First-principles data

## hohmannite (Fe2O(SO4)2·8H2O)
r2SCAN+U+rVV10 results
enthalpy of formation: -1.3 eV per atom

## Ba1 Mg1 Se6 Sn2 [P2_1/c, monoclinic]
r2SCAN+rVV10 results
enthalpy of formation: -1.0 eV per atom

## Ag1 O6 Sb1 Te1 [Imma, orthorhombic]
r2SCANh results
enthalpy of formation: -1.1 eV per atom

## GeSi2Te5 [P21/c]
r2SCAN+rVV10 results
enthalpy of formation: 0.0 eV per atom